{"formula": "the product complex of the gas-phase silylation Hf(N(CH3)2)4 + Si2H6 → Hf(N(CH3)2)3(SiH3) + SiH3N(CH3)2", "case": "singlet", "xc": "ωB97X-D3(BJ)", "distance between the Hf and N atoms whose bond is broken in the reaction [Å]": 2.51, "MBO of the Hf–N bond that breaks in the reaction": 0.24, "length of the Si-Si bond cleaved in the reaction [Å]": 3.94, "Mayer bond order of the Si-Si bond cleaved in the reaction": 0.00, "Hf–Si separation for the bond created by the reaction [Å]": 2.73, "Mayer bond order of the Hf–Si bond formed in the reaction": 0.94}
{"formula": "isolated Ti adatom on free-standing 1H-phase monolayer MoS2 with one S vacancy in the top surface, strained biaxially by +2% (tensile)", "case": "at the transition state for passing through", "xc": "r²SCAN+rVV10", "energy penalty for distorting the sheet [eV]": 5.53}
{"formula": "4H-SiC", "case": "P_C–H_i, on the hexagonal site of C, net spin 0 μB at charge +2 and 1 μB at charge +1, in a metastable form at charge +2", "xc": "DD-r²SCAN", "remark": "one charge is never the lowest (negative U); the pair isn't bound at some charges; one vibration describes it poorly; such values missed their lab check", "dimensionless Huang–Rhys coupling constant S for the defect relaxing in charge state +2 from its charge +1 geometry": 11, "effective mode energy in charge state +2, one-dimensional +2/+1 configuration coordinate [meV]": 163, "effective mode energy in charge state +1, one-dimensional +2/+1 configuration coordinate [meV]": 75}
{"formula": "elementary step HCOOH* → COOH* + H* on Ir(211) precovered with 1.6 cyclopentadienyl groups per nm²", "case": "1.82 nm² cell", "xc": "r²SCAN+rVV10//rev-vdW-DF2", "remark": "the same calculation in rev-vdW-DF2 missed its lab check on clean surfaces' barriers", "activation energy from the adsorbed reactant [eV]": 0.12, "activation barrier for the back reaction starting from separately adsorbed products [eV]": 1.39}
{"formula": "monoclinic Ga2O3", "case": "S_O–Zn_Ga, in its lowest form at each charge", "xc": "r²SCAN", "remark": "not checked against measurements", "relaxation volume of the defect with charge -1, electron chemical potential at the VBM [Å^3]": 13.3, "relaxation volume for q = -1, EF at the CBM [Å^3]": 6.1, "formation energy shift per percent of tensile biaxial (001) strain, q = -1, at EF = EV [meV/%]": -170, "dE^f/dε under [100] uniaxial tension, charge state -1, EF = EV [meV/%]": -20}
{"formula": "reaction RuCl2(CO)3* → RuCl2(CO)2* + CO* on Al-terminated RuAl(100) whose surface already holds 1.9 CH3CH(CH2)CH3 per nm²", "case": "1.07 nm² cell", "xc": "harmonic transition-state theory on optB88-vdW//rev-vdW-DF2", "remark": "the same calculation in rev-vdW-DF2 missed its lab check on clean surfaces' barriers; may be too fast, as any rise to the separated fragments isn't counted", "decadic logarithm of the reactive sticking coefficient at 300 °C in the absence of blocking by the layer": 0.0}
{"formula": "hexagonal TiB2", "sg": "P6/mmm", "case": "Ga_B, rich limits set by the pure elements or spontaneous vacancies, ignoring other compounds", "xc": "r²SCAN", "remark": "not checked against measurements; may not be converged with the cell's size", "heat of solution of bulk gallium at the Ti-rich limit [eV]": 2.46, "heat of solution of bulk gallium at the B-rich limit [eV]": 4.14}
{"formula": "Mo(N(CH3)2)4* ⟶ Mo(N(CH3)2)3* + N(CH3)2* over Mo(321) with preadsorbed O at 10.8 atoms nm⁻²", "case": "1.67 nm² cell", "xc": "harmonic transition-state theory on optB88-vdW//rev-vdW-DF2", "remark": "the same calculation in rev-vdW-DF2 missed its lab check on clean surfaces' barriers; the layer rearranges into a higher form than its reference, and a lower one may exist; the barrier may be far too high, as the path may not begin at the reactant's lowest pose; may be too fast, as any rise to the separated fragments isn't counted", "log10(k1/s⁻¹), forward step, T = 200 °C": 6.5, "log10(k1/s⁻¹), forward step, T = 300 °C": 7.6, "log10(k1/s⁻¹), forward step, T = 400 °C": 8.4}
{"formula": "a single Bi adatom on Rh(100)", "xc": "GGA-PBEsol", "remark": "the same calculation in r2SCAN+rVV10 missed its lab check on barriers", "lowest-barrier direction's hop activation energy [eV]": 0.901}
{"formula": "zinc-blende SiGe", "case": "P_Ge–Sb_Si, an ordered alloy, charge +1, spin 1/2, about C3v symmetry, nucleus: Ge with 3 Si at 2.38 to 2.39 Å and 1 Sb at 2.61 Å, 4.43 Å from the atom with the most spin, mean of 3 alike", "xc": "DD-PBE0 on HSE06 geometries", "remark": "the isotropic part lacks core polarization", "⁷³Ge Fermi contact hyperfine interaction [MHz]": -2.00, "⁷³Ge anisotropic hf coupling A_aniso (A∥ = A_iso + 2A_aniso) [MHz]": -1.76}
{"formula": "hydroxylated w-ZnO(10-10), 3.0 OH_t + 3.0 OH_b + 3.0 H2O per nm²", "case": "surface O atom (bonded to 3 Zn, and to Al of the adsorbate; 1.5 Å below the adsorbate-free surface's top heavy atom) beside the adsorbed product of the step O-H* + AlCl3 → O-AlCl2* + HCl, coverage 0.75 per nm²", "xc": "PBEsol ΔSCF on r²SCAN+rVV10 geometries", "remark": "its lab check passed, but had no case like this; the product may have lower forms", "BE(O 1s) relative to E_vac of the surface prior to adsorption (single-line experimental calibration) [eV]": 535.95, "O 1s BE shift from the substrate signal [eV]": 0.91}
{"formula": "wurtzite CdSe (P63mc) with I on 6.25% of the Se sites (1.1×10²¹ cm⁻³)", "case": "periodic array of neutral dopants, at the undoped r2SCAN+rVV10 lattice", "xc": "r²SCAN", "remark": "not checked against measurements", "mean Δa/a0 (free cell) [%]": 0.935, "fractional change in the c lattice constant if the supercell were relaxed [%]": 1.180, "linear strain transverse to c on releasing the cell constraint [%]": 0.812, "ratio of linear lattice strain to dopant concentration, ε/N [Å^3]": 8.50, "calculated ΔEg from dopant-induced strain only [eV]": -0.074}
{"formula": "cation-deficient wurtzite Zn0.67Mg0.33O with 2.08% of cation sites vacant to compensate Ce on 2.08% of cation sites", "case": "stress-free, one quasi-random Zn30Mg16CeO48 cell, lowest unconstrained path found for polarization reversal in 48 formula units", "xc": "DFT-LDA", "remark": "not checked against measurements; its saddle is one of uniform reversal", "transition-state energy for polarization switching, relative to the initial polar state [meV per formula unit]": 52.7}
{"formula": "ZnSe (F-43m) with Al replacing 1.56% of the Zn atoms (3.4×10²⁰ cm⁻³)", "case": "periodic array of neutral dopants, at the undoped r2SCAN lattice, no spin-orbit coupling", "xc": "r²SCAN", "remark": "not checked against measurements", "Fermi level position above the CBM [eV]": 0.870}
{"formula": "second intermediate on the aqueous OH⁻ pathway for breaking the Si-Si bond of the SiF3-SiH2OH silicon cluster", "case": "3 further explicit waters, etchant at 1 mol/L, associative path; at this point: with the bond broken and a new group on the center", "xc": "B3LYP-D4/C-PCM", "d(Si–Si) for the bond to the leaving group [Å]": 4.931}
{"formula": "reaction Si2H6* + Cl* → SiH3SiH2* + HCl* on Si-terminated TaSi2(10-12) precovered with 9.2 Cl per nm²", "case": "1.53 nm² cell", "xc": "optB88-vdW//rev-vdW-DF2", "remark": "the same calculation in rev-vdW-DF2 missed its lab check on clean surfaces' barriers; the surface itself rearranges; the layer rearranges into a higher form than its reference, and a lower one may exist; the layer has a lower arrangement that the search missed; the barrier may be too high, as the path starts above the reactants' lowest state; may include a further rebuilding of the surface; the layer is metastable", "activation barrier for the back reaction starting from separately adsorbed products [eV]": 2.12}